First-principles data

* Na3Tm2BiSe6 (C2/m): r2SCAN+rVV10 shifted to the HSE06 gap index of refraction at 589 nm for light polarized perpendicular to the ab-plane 2.64, b-axis refractive index at 589 nm 2.87, refractive index for 589 nm light polarised parallel to the a-axis 2.87
* O6RuSr4 (#167): r2SCAN shifted to the HSE06 gap refractive index perpendicular to the c axis at 589 nm 2.16, refractive index for 589 nm light polarised parallel to the c-axis 2.18
* RbCrVS3 (P21/m): r2SCAN shifted to the HSE06 gap refractive index for 589 nm light polarised parallel to the c-axis 1.93, b-axis refractive index at 589 nm 2.02, refractive index n at 589 nm for polarisation normal to (100) 2.54
* AsBa3P (#65): r2SCAN+rVV10 shifted to the HSE06 gap refractive index for 589 nm light polarised parallel to the a-axis 2.94, b-axis refractive index at 589 nm 3.13, refractive index for 589 nm light polarised parallel to the c-axis 3.17
* Cs2Cu2HfSe4 (#21): r2SCAN+rVV10 shifted to the HSE06 gap refractive index for 589 nm light polarised parallel to the a-axis 2.50, b-axis refractive index at 589 nm 2.35, refractive index for 589 nm light polarised parallel to the c-axis 2.49
* AgNpS5Sr2 (#36): r2SCAN shifted to the HSE06 gap refractive index for 589 nm light polarised parallel to the a-axis 2.33, b-axis refractive index at 589 nm 2.28, refractive index for 589 nm light polarised parallel to the c-axis 2.73
* CeCs2La2Se6 (#12): r2SCAN+rVV10 shifted to the HSE06 gap index of refraction at 589 nm for light polarized perpendicular to the ab-plane 2.24, refractive index for 589 nm light polarised parallel to the a-axis 2.58, b-axis refractive index at 589 nm 2.60
* CaGe2O7Pu (#5): r2SCAN shifted to the HSE06 gap refractive index (589 nm, 10° from c) 1.79, refractive index at 589 nm for light polarized almost perpendicular to the bc plane 1.81, refractive index at 589 nm in a direction 14° from the b axis 1.84
* BBaBiS4 (#12): r2SCAN shifted to the HSE06 gap + spin-orbit coupling index of refraction at 30° to the a-axis for a wavelength of 589 nm 2.40, refractive index (589 nm, 19° from c) 2.71, b-axis refractive index at 589 nm 3.10
* CaCl6Tc (#12): r2SCAN+rVV10 shifted to the HSE06 gap refractive index n at 589 nm for polarisation normal to (100) 1.90, b-axis refractive index at 589 nm 1.90, refractive index for 589 nm light polarised parallel to the c-axis 1.97
* C20H30Cl2MnN8O4 (#2): r2SCAN+rVV10 shifted to the HSE06 gap refractive index at 589 nm in a direction 40° from the b axis 1.54, refractive index (589 nm, 25° from c) 1.75, index of refraction at 24° to the a-axis for a wavelength of 589 nm 1.91
* HfTeS4 (C2/m): r2SCAN+rVV10 shifted to the HSE06 gap refractive index at 589 nm for light polarized almost perpendicular to the bc plane 3.22, b-axis refractive index at 589 nm 4.86, refractive index (589 nm, 4° from c) 5.52
* ClIPtTe (#11): r2SCAN+rVV10 shifted to the HSE06 gap index of refraction at 6° to the a-axis for a wavelength of 589 nm 4.76, b-axis refractive index at 589 nm 5.24, refractive index at 589 nm for light polarized nearly perpendicular to the ab plane 5.34
* silicon(IV) selenide (#14): r2SCAN+rVV10 shifted to the HSE06 gap index of refraction at 9° to the a-axis for a wavelength of 589 nm 2.38, b-axis refractive index at 589 nm 2.54, refractive index at 589 nm for light polarized nearly perpendicular to the ab plane 2.59
* cobalt metaborate (#15): r2SCAN+U shifted to the HSE06 gap index of refraction at 589 nm for light polarized perpendicular to the ab-plane 1.80, b-axis refractive index at 589 nm 1.83, refractive index for 589 nm light polarised parallel to the a-axis 1.83
* Br3I3K8O (#166): r2SCAN+rVV10 shifted to the HSE06 gap refractive index perpendicular to the c axis at 589 nm 1.63, refractive index for 589 nm light polarised parallel to the c-axis 1.64
* RbAuH2F8 (C2/m): r2SCAN+rVV10 shifted to the HSE06 gap b-axis refractive index at 589 nm 1.59, index of refraction at 18° to the a-axis for a wavelength of 589 nm 1.61, refractive index (589 nm, 30° from c) 1.65
* C14H12N4O3S (#4): r2SCAN+rVV10 shifted to the HSE06 gap refractive index (589 nm, 29° from c) 1.66, b-axis refractive index at 589 nm 1.99, index of refraction at 41° to the a-axis for a wavelength of 589 nm 2.17
* Br5Cs2MgRb (#71): r2SCAN+rVV10 shifted to the HSE06 gap refractive index for 589 nm light polarised parallel to the a-axis 1.72, b-axis refractive index at 589 nm 1.70, refractive index for 589 nm light polarised parallel to the c-axis 1.73
* Br6CeNaSr (#163): r2SCAN+U shifted to the HSE06 gap refractive index perpendicular to the c axis at 589 nm 1.68, refractive index for 589 nm light polarised parallel to the c-axis 1.67
* LiCu2PSe4 (I-42m): r2SCAN shifted to the HSE06 gap refractive index perpendicular to the c axis at 589 nm 3.30, refractive index for 589 nm light polarised parallel to the c-axis 3.66
* Dy2ErTe6Tl3 (#12): r2SCAN+rVV10 shifted to the HSE06 gap b-axis refractive index at 589 nm 3.47, refractive index for 589 nm light polarised parallel to the a-axis 3.47, index of refraction at 589 nm for light polarized perpendicular to the ab-plane 3.55
* Bi3O7P (#12): r2SCAN shifted to the HSE06 gap b-axis refractive index at 589 nm 2.19, refractive index at 589 nm for light polarized almost perpendicular to the bc plane 2.25, refractive index (589 nm, 7° from c) 2.26
* Co2O3Rb2 (#62): r2SCAN+U shifted to the HSE06 gap refractive index for 589 nm light polarised parallel to the a-axis 1.81, b-axis refractive index at 589 nm 1.89, refractive index for 589 nm light polarised parallel to the c-axis 1.86